Simulation summary

Q: What does GGA-PBEsol give for Sn₂CdPbTe₄ [P2/m, monoclinic]?
A: The compression modulus is 48 GPa.